compound  system  functional  remark  result
CH3CHC adsorbed on Al-terminated Ni2Al3(10-11)  -  optB88-vdW//rev-vdW-DF2  the same calculation in rev-vdW-DF2 missed its lab check  ΔE$_{f}$ [CH$_{4}$(g)/H$_{2}$(g) reference] 2.11 eV
atomic hydrogen on the Si-terminated (011) surface of IrSi (lattice axes b < a < c), precovered with 5.1 OH per nm²  slab area 1.57 × 10⁻¹⁴ cm² per cell  r2SCAN+rVV10//rev-vdW-DF2  the same calculation in rev-vdW-DF2 missed its lab check on clean surfaces  E$_{form}$ (ref. H$_{2}$(g)) -0.76 eV; E$_{ads}$ − E$_{ads}$(clean surface), positive if weaker -0.23 eV